Calculated properties

[harmonic transition-state theory on rev-vdW-DF2] decomposition of SiH₃* into SiH₂* and H* over Si/Ti-terminated TiSi₂(131) in the C54 phase (lattice constants ordered a < b < c) (remark: this method missed its lab check on barriers): log10 k_fwd (s⁻¹) at 200 °C = 9.9, log10 k_fwd (s⁻¹) at 300 °C = 10.6, log10 k_fwd (s⁻¹) at 400 °C = 11.0, log10(k_rev/s⁻¹) at 300 °C, per site at unit coverages = 9.6
[HSE06] near-interface H interstitial in GeO₂/Ge(001), 0.3 Å into the amorphous GeO2 from interface 2, bonded to 1 O at charge +1, bonded to 1 O at charge -1 (remark: one site in one model; includes a wider rearrangement of the stack; the H stays a proton, with its electrons on the stack's own atoms; this method missed its lab check; includes rebonding): mass-weighted distortion ΔQ (+1/-1) = 17.2 amu^½ Å
[HSE06] β-gallium oxide, strontium replacing gallium (Sr(Ga)), charge +2, spin 3/2, on the Ga site with 6 O at a mean 2.00 Å, about Cs symmetry, nucleus: Ga with 4 O at 1.81 to 1.87 Å, 3.89 Å from the atom with the most spin, mean of 2 alike (remark: a lower, rearranged state exists; a state with opposed spins is lower; the ground state is unsure; the isotropic part lacks core polarization): isotropic hf interaction constant a of ⁶⁹Ga = -18.4 MHz, Ga-69 dipolar hyperfine constant A_dip (A∥ = A_iso + 2A_dip) = -0.28 MHz
[r2SCAN + T-matrix and Boltzmann transport] w-aluminum nitride, silicon replacing nitrogen (Si(N)), charge +1, 2 unpaired electrons, no free-carrier scattering, 1e20 defects/cm³, averaged over directions (remark: this method missed its lab check on dopants that give free carriers; the defect's scattering is probably a little low; leaves out scattering by the defect's spin or reorientation): κ_lat at room temperature with the defect modeled as a pure force-constant perturbation = 92.6 W/(m·K)